{"formula": "ScMnPt2 intermetallic", "sg": "P4/mmm", "case": "Mn_Sc^{0} defect, 32-atom cell", "xc": "r²SCAN", "near-Fermi-level density of states (DOS, window half-width ≈ 0.4 eV) [states/eV per atom]": 0.317, "spin polarization near the Fermi level [%]": -54.27, "total magnetic moment per cell [μ_B]": 37.34, "highest spin magnetic moment among all atomic sites [μ_B]": 4.249}
{"formula": "Cr23C6 (chromium carbide)", "sg": "Fm-3m", "xc": "HSE03", "near-Fermi-level density of states (DOS, window half-width ≈ 0.4 eV) [states/eV per atom]": 0.582}